Computed values

Formula & Space group & System & Method & Ionisation energy [eV] \\
\hline
Li₃NbO₄ & I4/mmm & (100) surface plane, 4.1 Å slab & HSE06 & 6.9 \\
ordered MgS₀.₅Se₀.₅ & Pmmn & (010) surface plane, 16.0 Å slab & PBEsol & 5.0 \\